Within r2SCAN meta-GGA, As substituting for Ru in Ca2Ru2O7 (I41/amd) (1 in 8) is found to have a density of states within about 0.4 eV of the Fermi level of 0.632 states/eV per atom.

Within r2SCAN meta-GGA, a (10-10) slab of Mn5Rh (P-62m, No. 189) (d_slab = 11.3 Å) (remark: doubtful: it includes the strain energy of another functional's geometry) is found to have a surface energy of 3.3 J/m².

Within r2SCAN meta-GGA, AuAg2Sn (P4/mmm) is found to have a lattice constant a of 4.148 Å and a lattice constant c of 4.383 Å.

F_i^× in Cs2MgCdP2 (P-4m2, No. 115) (24-atom host supercell) was studied in DFT-LDA, where its computed widest gap near the Fermi level equals 0.948 eV and its computed gap between filled and empty levels equals 0.000 eV.

A (0001) slab of Co2PtNi3 (R-3m, No. 166) (d_slab = 6.2 Å) was studied in HSE06 hybrid DFT, where its computed band gap equals 0.0 eV.

Within DFT (PBEsol), a (010) slab of Mg3ZnO4 (Cm, No. 8) (d_slab = 4.9 Å) is found to have an ionization potential of 5.5 eV.

Within r2SCAN meta-GGA, S_B in Ba2Pt6BGe (R-3m, No. 166) (1 out of 4) is found to have a substitution energy of 0.3 eV.

A (110) slab of SrAuAg (Pnma, No. 62) (d_slab = 6.0 Å) was studied in HSE06 hybrid DFT, where its density of states within about 0.2 eV of the Fermi level equals 0.245 states/eV per atom.